Calculated properties

compound, space group, case, functional, result
Sc4InN5, "R-3m, rhombohedral", -1.6% biaxial strain in the (0001) plane, MACE-MPA-0 (machine-learned potential), strain energy 8.989 meV atom⁻¹; mean in-plane stress σ∥ (positive = tensile) -7.823 GPa
GaBNP, "P3m1, trigonal", -, rev-vdW-DF2, V/N 13 A^3/atom